Computed values

formula, space group, system, functional, remark, result
indium gallium zinc oxide, "R3m, #160", "S_O, ordered model, (1 Ga + 3 Zn)-coordinated O site, neutral, 1e20 defects/cm³", PBEsol (partly with r2SCAN force constants) + T-matrix and Boltzmann transport, "the same calculation in r2SCAN missed its lab check; the real, disordered material conducts heat much less well", c-axis lattice thermal conductivity κL at 300 K 15.6 W m-1 K-1
4H-silicon carbide, "P6₃mc, #186", "Crᵢ, 4H polytype, charge +1, 1 unpaired electron, no free-carrier scattering, 1e20 defects/cm³", PBEsol (partly with r2SCAN force constants) + T-matrix and Boltzmann transport, the same calculation in r2SCAN missed its lab check on dopants that give free carriers; the defect's scattering is probably a little low; leaves out scattering by the defect's spin or reorientation, 300 K lattice thermal conductivity k⊥c 230 W m-1 K-1; c-axis lattice thermal conductivity κL at 300 K 197 W m-1 K-1
wurtzite AlN, P63mc, "Co on Al's site, charge +2, no free-carrier scattering, 1e20 defects/cm³, averaged over directions", r2SCAN + T-matrix and Boltzmann transport, this method missed its lab check on dopants that give free carriers; the defect's scattering is probably a little low, κ_lat at 300 K with the defect modeled as a pure force-constant perturbation 248 W m-1 K-1
corundum (alumina), -, "substitutional vanadium on the Al site, charge +2, no free-carrier scattering, 1e20 defects/cm³, averaged over directions", r2SCAN + T-matrix and Boltzmann transport, this method missed its lab check on dopants that give free carriers, "κL (300 K, defect mass perturbation only) 37.2 W m-1 K-1"
wurtzite ZnO, P63mc, "Rh on Zn's site, neutral, 3 unpaired electrons, 1e20 defects/cm³, averaged over directions", r2SCAN + T-matrix and Boltzmann transport, this method missed its lab check; leaves out scattering by the defect's spin or reorientation, lattice thermal conductivity at 300 K with a boundary scattering length of 20 nm 9.47 W m-1 K-1; lattice thermal conductivity at 300 K with a boundary scattering length of 100 nm 16.4 W m-1 K-1; lattice thermal conductivity at 300 K with a boundary scattering length of 1000 nm 23.6 W m-1 K-1
beta-silicon nitride, "P6₃/m, #176", "S_N, 2c (on the threefold axis) N site, charge -1, no free-carrier scattering, 1e20 defects/cm³, averaged over directions", r2SCAN + T-matrix and Boltzmann transport, this method missed its lab check on dopants that give free carriers; the defect's scattering is probably a little low; this method makes the pure crystal's conductivity far too high, κ_lat at 300 K with the defect modeled as a pure force-constant perturbation 114 W m-1 K-1
beta-gallium oxide, -, "substitutional vanadium on the Ga site, octahedral Ga site, charge +2, no free-carrier scattering, 1e20 defects/cm³, averaged over directions", HSE06 (partly with r2SCAN force constants) + T-matrix and Boltzmann transport, the same calculation in r2SCAN missed its lab check on dopants that give free carriers; the defect's scattering is probably a little low; the change in the bonds probably reaches beyond the atoms calculated, κ_lat at 300 K with the defect modeled as a pure force-constant perturbation 12.8 W m-1 K-1
B1 magnesium oxide, -, "Cᵢ, charge +4, no free-carrier scattering, 1e20 defects/cm³", HSE06 (partly with r2SCAN force constants) + T-matrix and Boltzmann transport, the same calculation in r2SCAN missed its lab check on dopants that give free carriers; the defect's scattering is probably a little low, lattice thermal conductivity at 300 K with defect scattering from force-constant changes only (defect mass neglected) 33.5 W m-1 K-1
carbon, "Fd-3m, #227", "Ba_C, charge +2, 2 unpaired electrons, no free-carrier scattering", r2SCAN + T-matrix and Boltzmann transport, "this method missed its lab check on dopants that give free carriers; leaves out scattering by the defect's spin or reorientation; rough, as it's largely extrapolated to long waves", lattice thermal conductivity at 300 K for a defect concentration of 1 × 10²¹ cm⁻³ 81.2 W m-1 K-1
wurtzite gallium nitride, -, "Bᵢ, charge +1, no free-carrier scattering, 1e20 defects/cm³, averaged over directions", HSE06 (partly with r2SCAN force constants) + T-matrix and Boltzmann transport, the same calculation in r2SCAN missed its lab check on dopants that give free carriers; the defect's scattering is probably a little low, lattice thermal conductivity at 300 K with defect scattering from force-constant changes only (defect mass neglected) 130 W m-1 K-1
bixbyite indium oxide, -, "Pt_In, S6-symmetric In site, charge +2, 1 unpaired electron, no free-carrier scattering, 1e20 defects/cm³", HSE06 (partly with r2SCAN force constants) + T-matrix and Boltzmann transport, the same calculation in r2SCAN missed its lab check on dopants that give free carriers; the defect's scattering is probably a little low; leaves out scattering by the defect's spin or reorientation, κ_lat at 300 K with the defect modeled as a pure force-constant perturbation 11.7 W m-1 K-1
monoclinic zirconia, "P2₁/c, #14", "Fe_Zr, charge -1, 5 unpaired electrons, no free-carrier scattering, 1e20 defects/cm³, axes a < b < c", r2SCAN + T-matrix and Boltzmann transport, this method missed its lab check on dopants that give free carriers; the defect's scattering is probably a little low; leaves out scattering by the defect's spin or reorientation; the host's anharmonic force constants fit less well than usual, lattice contribution to the thermal conductivity parallel to a at 300 K 9.03 W m-1 K-1; b-axis lattice thermal conductivity κ_lat at 300 K 10.4 W m-1 K-1; κ_lat normal to the ab plane at 300 K 8.15 W m-1 K-1
germanium-I, -, "Bᵢ, charge -1, no free-carrier scattering", HSE06 (partly with r2SCAN force constants) + T-matrix and Boltzmann transport, "the same calculation in r2SCAN missed its lab check on dopants that give free carriers; rough, as its electronic state depends on the k-points", "phonon thermal conductivity at 300 K and a defect density of 1 × 10¹⁷ cm⁻³ 66.3 W m-1 K-1; phonon heat conductivity for 1 × 10¹⁸ defects per cubic centimetre at 300 K 65.0 W m-1 K-1; lattice thermal conductivity κl (300 K, 1e19 defects/cm³) 55.8 W m-1 K-1; κph (T = 300 K, N_def = 1 × 10²⁰ cm⁻³) 31.4 W m-1 K-1; lattice thermal conductivity at 300 K for a defect concentration of 1 × 10²¹ cm⁻³ 11.0 W m-1 K-1"
zinc-blende GeSi, F-43m, "interstitial N, ordered model, charge +1, no free-carrier scattering", HSE06 (partly with r2SCAN force constants) + T-matrix and Boltzmann transport, "the same calculation in r2SCAN missed its lab check on dopants that give free carriers; rough, as its electronic state depends on the k-points; the real, disordered material conducts heat much less well", "phonon thermal conductivity at 300 K and a defect density of 1 × 10¹⁷ cm⁻³ 131 W m-1 K-1; phonon heat conductivity for 1 × 10¹⁸ defects per cubic centimetre at 300 K 122 W m-1 K-1; lattice thermal conductivity κl (300 K, 1e19 defects/cm³) 92.0 W m-1 K-1; κph (T = 300 K, N_def = 1 × 10²⁰ cm⁻³) 43.0 W m-1 K-1; lattice thermal conductivity at 300 K for a defect concentration of 1 × 10²¹ cm⁻³ 15.5 W m-1 K-1"
zinc-blende AlAs, F-43m, "interstitial P, charge -1, no free-carrier scattering, 1e20 defects/cm³", r2SCAN + T-matrix and Boltzmann transport, this method missed its lab check on dopants that give free carriers; the defect's scattering is probably a little low, lattice thermal conductivity at 300 K with a boundary scattering length of 20 nm 6.40 W m-1 K-1; lattice thermal conductivity at 300 K with a boundary scattering length of 100 nm 12.4 W m-1 K-1; lattice thermal conductivity at 300 K with a boundary scattering length of 1000 nm 20.5 W m-1 K-1
monoclinic hafnium oxide, -, "Cr_Hf, charge -1, 3 unpaired electrons, no free-carrier scattering, 1e20 defects/cm³, averaged over directions", PBEsol (partly with r2SCAN force constants) + T-matrix and Boltzmann transport, the same calculation in r2SCAN missed its lab check on dopants that give free carriers; leaves out scattering by the defect's spin or reorientation; the host's anharmonic force constants fit less well than usual, "κL (300 K, defect mass perturbation only) 12.4 W m-1 K-1"
rutile tin dioxide, -, "C_O, charge -1, 1 unpaired electron, no free-carrier scattering, 1e20 defects/cm³, averaged over directions", PBEsol (partly with r2SCAN force constants) + T-matrix and Boltzmann transport, the same calculation in r2SCAN missed its lab check on dopants that give free carriers; the defect's scattering is probably a little low; leaves out scattering by the defect's spin or reorientation, κ_lat at 300 K with the defect modeled as a pure force-constant perturbation 34.5 W m-1 K-1
wurtzite beryllium oxide, -, "Ga_Be, charge -1, no free-carrier scattering, averaged over directions", r2SCAN + T-matrix and Boltzmann transport, this method missed its lab check on dopants that give free carriers; the defect's scattering is probably a little low, "phonon thermal conductivity at 300 K and a defect density of 1 × 10¹⁷ cm⁻³ 352 W m-1 K-1; phonon heat conductivity for 1 × 10¹⁸ defects per cubic centimetre at 300 K 341 W m-1 K-1; lattice thermal conductivity κl (300 K, 1e19 defects/cm³) 273 W m-1 K-1; κph (T = 300 K, N_def = 1 × 10²⁰ cm⁻³) 108 W m-1 K-1; lattice thermal conductivity at 300 K for a defect concentration of 1 × 10²¹ cm⁻³ 25.0 W m-1 K-1"
cubic boron arsenide, "F-43m, #216", "Moᵢ, neutral", HSE06 (partly with r2SCAN force constants) + T-matrix and Boltzmann transport, "the same calculation in r2SCAN missed its lab check; rough, as it's largely extrapolated to long waves; from a small supercell, whose images affect the defect strongly", lattice thermal conductivity at 300 K for a defect concentration of 1 × 10²¹ cm⁻³ 30.7 W m-1 K-1
diamond cubic Si, Fd-3m, "Mn on Si's site, charge +1, 2 unpaired electrons, no free-carrier scattering, 1e20 defects/cm³", r2SCAN + T-matrix and Boltzmann transport, this method missed its lab check on dopants that give free carriers; leaves out scattering by the defect's spin or reorientation, lattice thermal conductivity at 300 K with a boundary scattering length of 20 nm 12.7 W m-1 K-1; lattice thermal conductivity at 300 K with a boundary scattering length of 100 nm 23.3 W m-1 K-1; lattice thermal conductivity at 300 K with a boundary scattering length of 1000 nm 36.9 W m-1 K-1
zinc-blende ZnTe, -, "Sb_Zn, charge +1, no free-carrier scattering, 1e20 defects/cm³", PBEsol (partly with r2SCAN force constants) + T-matrix and Boltzmann transport, "the same calculation in r2SCAN missed its lab check on dopants that give free carriers; the defect's scattering is probably a little low; from a small supercell, whose images affect the defect strongly", lattice thermal conductivity at 300 K with a boundary scattering length of 20 nm 2.21 W m-1 K-1; lattice thermal conductivity at 300 K with a boundary scattering length of 100 nm 3.83 W m-1 K-1; lattice thermal conductivity at 300 K with a boundary scattering length of 1000 nm 5.72 W m-1 K-1
zinc-blende aluminum antimonide, -, "Mn_Al, charge -1, 5 unpaired electrons, no free-carrier scattering, 1e20 defects/cm³", r2SCAN + T-matrix and Boltzmann transport, this method missed its lab check on dopants that give free carriers; the defect's scattering is probably a little low; leaves out scattering by the defect's spin or reorientation, lattice thermal conductivity at 300 K with a boundary scattering length of 20 nm 4.75 W m-1 K-1; lattice thermal conductivity at 300 K with a boundary scattering length of 100 nm 10.4 W m-1 K-1; lattice thermal conductivity at 300 K with a boundary scattering length of 1000 nm 20.4 W m-1 K-1
zinc-blende gallium antimonide, "F-43m, #216", "Mn_Ga, charge -1, 5 unpaired electrons, no free-carrier scattering", r2SCAN + T-matrix and Boltzmann transport, this method missed its lab check on dopants that give free carriers; the defect's scattering is probably a little low; leaves out scattering by the defect's spin or reorientation, "phonon thermal conductivity at 300 K and a defect density of 1 × 10¹⁷ cm⁻³ 36.2 W m-1 K-1; phonon heat conductivity for 1 × 10¹⁸ defects per cubic centimetre at 300 K 35.9 W m-1 K-1; lattice thermal conductivity κl (300 K, 1e19 defects/cm³) 33.2 W m-1 K-1; κph (T = 300 K, N_def = 1 × 10²⁰ cm⁻³) 22.3 W m-1 K-1; lattice thermal conductivity at 300 K for a defect concentration of 1 × 10²¹ cm⁻³ 9.72 W m-1 K-1"
zinc-blende indium phosphide, -, "Ni_In, charge -1, 2 unpaired electrons, no free-carrier scattering, 1e20 defects/cm³", PBEsol (partly with r2SCAN force constants) + T-matrix and Boltzmann transport, "the same calculation in r2SCAN missed its lab check on dopants that give free carriers; the defect's scattering is probably a little low; leaves out scattering by the defect's spin or reorientation; from a small supercell, whose images affect the defect strongly; sensitive to a small gap between the defect's levels", lattice thermal conductivity at 300 K with a boundary scattering length of 20 nm 3.07 W m-1 K-1; lattice thermal conductivity at 300 K with a boundary scattering length of 100 nm 5.42 W m-1 K-1; lattice thermal conductivity at 300 K with a boundary scattering length of 1000 nm 7.89 W m-1 K-1
zinc-blende ZnSe, F-43m, "N on Se's site, charge -1, no free-carrier scattering, 1e20 defects/cm³", r2SCAN + T-matrix and Boltzmann transport, this method missed its lab check on dopants that give free carriers, "κL (300 K, defect mass perturbation only) 16.6 W m-1 K-1"
zinc-blende boron phosphide, "F-43m, #216", "Asᵢ, charge +1, no free-carrier scattering", r2SCAN + T-matrix and Boltzmann transport, this method missed its lab check on dopants that give free carriers, "phonon thermal conductivity at 300 K and a defect density of 1 × 10¹⁷ cm⁻³ 465 W m-1 K-1; phonon heat conductivity for 1 × 10¹⁸ defects per cubic centimetre at 300 K 417 W m-1 K-1; lattice thermal conductivity κl (300 K, 1e19 defects/cm³) 274 W m-1 K-1; κph (T = 300 K, N_def = 1 × 10²⁰ cm⁻³) 111 W m-1 K-1"